Simulation summary

antiperovskite Ca3SnO (Pm-3m, no. 221), +1.5% biaxial strain in the (001) plane by MACE-MPA-0+D3(BJ) (machine-learned potential) -> lowest zone-center optical phonon frequency (negative if imaginary) 113.2 cm^-1
CoTl3 (P42/mnm, no. 136) by GGA-PBE -> magnetization M 0.24 μ_B/atom
SnSiO4 (Pnc2, no. 30) by MACE-MPA-0 (machine-learned potential) -> lowest zone-center optical phonon frequency (negative if imaginary) 141.7 cm^-1
Cu2TiPd (P4/mmm), on the lattice of Cu2ZrPd by revTPSS -> DOS within ~0.2 eV of EF 1.144 states/eV per atom, mean Fermi velocity ⟨vF⟩ 2.473 10⁵ m/s
rock-salt ZnO (Fm-3m, no. 225) by revPBE -> calculated energy band gap 1.03 eV [measured: ZnO (wurtzite, P63mc): band gap 3.2 eV]
CrRuCl3Br3 (R3, no. 146) by LDA -> DOS within ~0.2 eV of EF 0.788 states/eV per atom, spin polarization P close to the Fermi level 86.37 %, maximum site-projected spin moment 2.606 μB
AgCuO (Cmme), +3.6% uniaxial strain along [001] by GGA-PBE -> calculated energy band gap 0.24 eV
MoSn2 (P6222, no. 180), +1.6% biaxial strain in the (0001) plane by r²SCAN -> mean atomic volume 19.9 Å3/atom
K2Sb2TiS6 (P-3, no. 147) by GGA-PBEsol -> crystallographic density Dx 3.371 g/cm^3, average nearest-neighbor distance ⟨dNN⟩ 2.607 Å, cell length a 6.626 Å, lattice parameter c 7.281 Å, average Ti-site bond length (6 nearest neighbors) 2.445 Å
Mn3SnN (P-4m2, no. 115) by optB88-vdW -> DOS within ~0.4 eV of EF 0.908 states/eV per atom, maximum site-projected spin moment 2.431 μB [measured: Mn3SnN (T1 tetragonal (c/a > 1)): ordered moment 3.5 μB (for Mn, Mn(III) site, approximate, preliminary data, neutron diffraction)]
GaAlP2 (P-4m2), +2% biaxial strain in the (001) plane by GFN1-xTB (tight binding) -> mean atomic volume 22.3 Å3/atom
Li8SiGeO8 (Amm2, no. 38), -1.6% uniaxial strain along [010] by rigid-ion Morse (force field) -> E_strained − E_unstrained 0.905 meV per atom, stress along the uniaxial loading direction (positive for tension) -1.886 GPa